DFT results

## Cl-adsorbed Mo(100) (θ = 7.6 Cl/nm², initially adsorbate-free surface), in-plane supercell area: 0.79 nm2
r2SCAN+rVV10 results
remark: from a provisional projection; r2SCAN+rVV10's magnetism here may be an artefact
mean ICOHP of the intact back bonds to Mo before the modification (surface Mo bonded to 1 Cl of the added atoms): -2.18 eV
mean ICOHP of the intact back bonds to Mo after the modification (surface Mo bonded to 1 Cl of the added atoms): -1.84 eV